Relaxed structures from a DFT study of the aqueous cleavage of the Si-O bond of SiF3-OSn(OH)3 (a cluster model of a silicate of Sn) by H3PO4; 3 further explicit waters

They can include metastable forms and fragments. Learned potentials proposed many of the starting structures.

The reactants' complex (3 F, 12 H, 11 O, 1 P, 1 Si and 1 Sn atoms, singlet), relaxed in B3LYP-D4 in a continuum of water:
29
pbc="F F F"
O -0.354 -0.282 -1.901
Sn 0.245 0.024 0.021
O -1.001 -1.396 0.754
O 1.802 -1.268 0.104
O 1.41 1.642 -0.443
Si 1.207 3.192 -0.597
F 0.632 3.918 0.701
F 2.589 3.923 -0.906
F 0.236 3.619 -1.788
O -0.349 -2.72 -2.713
P 0.021 -3.83 -1.658
O -0.97 -3.679 -0.442
O 1.471 -3.516 -1.124
O -0.052 -5.182 -2.251
O 0.641 0.574 2.13
O -1.449 2.125 2.773
O -1.384 1.527 0.182
H 0.107 0.297 -2.529
H -1.917 -1.081 0.814
H 2.636 -0.856 -0.175
H -0.335 -1.744 -2.393
H -0.987 -2.768 0.027
H -1.612 1.815 1.11
H -2.211 1.284 -0.269
H -0.047 1.167 2.543
H 1.606 -2.62 -0.648
H -2.125 1.78 3.379
H 1.502 1.002 2.274
H -1.312 3.052 3.028

The products' complex (3 F, 12 H, 11 O, 1 P, 1 Si and 1 Sn atoms, singlet), relaxed in B3LYP-D4 in a continuum of water:
29
pbc="F F F"
O -1.463 1.272 1.786
Sn 0.541 0.454 1.782
O 0.856 1.065 3.627
O -0.198 -1.34 1.303
O 0.992 1.445 0.121
Si -2.198 1.132 -1.912
F -1.233 2.357 -1.214
F -2.856 2.25 -2.898
F -3.206 -0.05 -2.57
O 1.446 -0.306 -1.762
P 0.088 -0.872 -2.344
O -0.572 -1.778 -1.244
O -0.82 0.387 -2.516
O 0.308 -1.613 -3.6
O 2.575 -0.23 1.808
O -2.768 0.802 -0.371
O 3.171 -1.788 -0.126
H -2.017 1.09 0.946
H 0.069 1.501 3.999
H 0.381 -2.063 1.6
H 1.33 0.411 -1.05
H -2.007 1.034 2.557
H -3.403 0.072 -0.308
H 0.214 1.91 -0.259
H 2.902 -0.573 2.658
H -0.42 -1.557 -0.266
H 2.596 -1.418 -0.831
H 2.841 -0.899 1.067
H 2.852 -2.694 0.017

An intermediate (3 F, 12 H, 11 O, 1 P, 1 Si and 1 Sn atoms, singlet), relaxed in B3LYP-D4 in a continuum of water:
29
pbc="F F F"
O 0.347 1.429 -2.934
Sn 1.26 0.472 -1.433
O 1.933 -0.589 0.3
O 1.212 2.133 -0.054
O -0.653 0.044 -0.685
Si -1.625 -1.249 0.203
F -1.053 -2.405 -0.944
F -2.503 -2.411 1.022
F -2.918 -0.872 -0.798
O -2.47 1.68 3.23
P -1.437 1.106 2.177
O -0.341 0.336 3.021
O -0.876 2.278 1.444
O -2.168 0.05 1.334
O 0.975 -1.5 -2.365
O -0.192 -1.553 1.213
O 3.195 0.608 -1.905
H 0.982 1.935 -3.467
H 2.624 -1.25 0.122
H -0.112 -0.51 2.537
H -2.926 1.013 3.774
H 1.746 -2.095 -2.354
H 3.31 0.964 -2.801
H -0.125 -2.476 1.499
H 0.224 -1.984 -1.926
H 1.352 3.009 -0.455
H -1.266 0.714 -1.03
H 0.374 2.196 0.534
H 1.13 -1.073 0.74

An intermediate (3 F, 12 H, 11 O, 1 P, 1 Si and 1 Sn atoms, singlet), relaxed in B3LYP-D4 in a continuum of water:
29
pbc="F F F"
O 1.055 1.07 -2.58
Sn 1.723 0.257 -0.873
O 1.957 -0.583 0.98
O 1.26 2.053 0.259
O -0.346 -0.269 -0.645
Si -1.403 -1.549 0.099
F -0.459 -2.733 -0.689
F -2.335 -2.708 0.843
F -2.44 -1.399 -1.202
O -3.215 1.638 2.31
P -2.115 1.219 1.247
O -0.808 1.718 1.754
O -2.53 1.862 -0.146
O -2.276 -0.285 1.02
O 1.779 -1.774 -1.783
O -0.201 -1.666 1.492
O 3.663 0.613 -1.242
H 1.789 1.421 -3.108
H 2.705 -1.201 1.017
H 0.435 1.946 0.852
H -4.123 1.348 2.11
H 2.578 -2.298 -1.599
H 4.216 0.406 -0.471
H -0.541 -1.356 2.347
H 1.006 -2.302 -1.459
H 1.105 2.837 -0.295
H -0.818 0.143 -1.388
H -2.417 2.827 -0.198
H 0.755 -1.234 1.347

An intermediate (3 F, 12 H, 11 O, 1 P, 1 Si and 1 Sn atoms, singlet), relaxed in B3LYP-D4 in a continuum of water:
29
pbc="F F F"
O 1.143 -1.416 -1.2
Sn -0.086 0.27 -1.624
O -0.166 -0.085 -3.585
O 1.254 1.772 -1.492
O -0.383 0.681 0.404
Si 0.695 0.805 1.884
F 1.692 1.065 3.19
F -0.508 1.759 2.557
F 1.908 0.072 1.007
O -0.729 -2.982 3.078
P -0.483 -1.992 1.843
O -1.84 -1.796 1.207
O 0.56 -2.588 0.915
O 0.055 -0.685 2.52
O -1.753 -1.03 -1.212
O 1.394 2.42 1.064
O -1.691 1.751 -1.906
H 0.904 -1.929 -0.291
H 0.351 -0.875 -3.812
H 1.963 1.741 -2.153
H 0.071 -3.182 3.593
H -1.815 -1.381 -0.229
H -1.391 2.636 -2.184
H 1.444 2.301 0.063
H -2.401 1.493 -2.522
H 0.866 3.219 1.229
H -1.297 0.932 0.61
H -1.847 -1.79 -1.812
H 2.087 -1.185 -1.142

An intermediate (3 F, 12 H, 11 O, 1 P, 1 Si and 1 Sn atoms, singlet), relaxed in B3LYP-D4 in a continuum of water:
29
pbc="F F F"
O -0.689 1.271 -1.865
Sn -0.069 -0.738 -1.275
O 0.864 -2.55 -0.573
O 2.028 -0.007 -1.566
O 0.119 -0.033 0.564
Si 0.749 1.061 1.565
F 1.176 0.676 3.083
F 1.044 2.601 1.125
F 2.39 0.674 1.056
O -2.095 2.284 0.048
P -2.19 1.582 1.364
O -3.23 2.363 2.271
O -0.873 1.541 2.174
O -2.795 0.136 1.244
O -1.942 -1.308 -0.749
O 2.811 -2.076 1.048
O -0.1 -1.348 -3.172
H -1.148 1.323 -2.721
H 1.641 -2.408 0.081
H 2.142 0.706 -2.219
H -1.282 1.714 -1.164
H -3.306 2.051 3.19
H 0.782 -1.299 -3.576
H -2.48 -0.426 0.449
H -2.55 -1.41 -1.499
H 2.384 0.329 -0.71
H 1.176 -3.146 -1.276
H 2.672 -2.457 1.93
H 2.769 -1.105 1.175

An intermediate (3 F, 12 H, 11 O, 1 P, 1 Si and 1 Sn atoms, singlet), relaxed in B3LYP-D4 in a continuum of water:
29
pbc="F F F"
O 1.548 -1.208 1.457
Sn 0.697 -1.184 -0.385
O -0.341 -0.77 -2.317
O -0.839 -2.617 0.082
O -0.522 0.211 0.32
Si -1.362 1.557 0.033
F -2.762 1.867 0.794
F -0.904 2.669 -1.065
F -2.29 0.777 -1.247
O 1.145 1.042 2.686
P 0.97 2.297 1.756
O 1.139 3.529 2.741
O -0.501 2.465 1.321
O 1.96 2.303 0.633
O 2.12 0.338 -1.023
O -3.205 -1.673 -0.318
O 1.669 -2.638 -1.345
H 1.343 0.157 2.212
H -0.542 -1.541 -2.876
H -0.742 -3.491 -0.336
H 2.442 -1.584 1.474
H 2.016 3.602 3.155
H 2.602 -2.401 -1.473
H 2 0.665 -1.931
H 2.102 1.15 -0.402
H -1.796 -2.294 -0.091
H -1.184 -0.282 -2.165
H -3.035 -0.792 -0.711
H -3.728 -2.155 -0.978

An intermediate (3 F, 12 H, 11 O, 1 P, 1 Si and 1 Sn atoms, singlet), relaxed in B3LYP-D4 in a continuum of water:
29
pbc="F F F"
O 0.556 -0.846 2.065
Sn -0.837 0.331 1.168
O -1.894 0.962 2.746
O 0.456 1.86 0.827
O -0.277 -0.323 -0.783
Si 0.526 -1.751 -1.52
F -0.352 -2.676 -0.482
F 0.009 -1.19 -2.962
F 1.069 -3.145 -2.256
O 2.462 1.135 -0.579
P 3.029 -0.306 -0.344
O 2.052 -1.324 -1.05
O 4.404 -0.441 -0.866
O 2.936 -0.637 1.185
O -2.393 1.362 0.01
O -1.058 1.812 -2.236
O -2.223 -1.384 0.982
H 0.27 -1.763 2.21
H -1.501 0.633 3.571
H 0.689 2.345 1.636
H 1.667 1.436 0.004
H -0.423 0.411 -1.434
H -1.796 -2.132 0.514
H -2.556 -1.728 1.83
H -2.056 1.707 -0.864
H 1.983 -0.739 1.565
H -0.481 2.59 -2.307
H -2.806 2.107 0.48
H -1.458 1.693 -3.112

The products' complex (3 F, 12 H, 11 O, 1 P, 1 Si and 1 Sn atoms, singlet), relaxed in B3LYP-D4 in a continuum of water:
29
pbc="F F F"
O -1.163 1.119 1.417
Sn 0.825 0.263 1.461
O 0.855 0.112 3.448
O 0.24 -1.62 0.987
O 1.157 0.836 -0.43
Si -2.149 0.354 -2.146
F -1.173 1.679 -1.686
F -2.94 1.333 -3.183
F -3.17 -0.923 -2.568
O 1.509 -1.071 -2.133
P 0.113 -1.667 -2.549
O -0.472 -2.431 -1.311
O -0.805 -0.416 -2.787
O 0.219 -2.534 -3.742
O 2.95 -0.338 1.386
O -2.572 0.199 -0.532
O 1.582 2.305 1.962
H -1.762 0.761 0.674
H 0.545 -0.766 3.724
H -0.233 -2.069 1.707
H 1.44 -0.321 -1.443
H -1.654 1.052 2.254
H -3.161 -0.542 -0.322
H 0.373 1.276 -0.823
H 3.499 0.091 0.705
H -0.204 -2.082 -0.378
H 1.434 2.981 1.278
H 3.44 -0.266 2.226
H 1.277 2.688 2.804
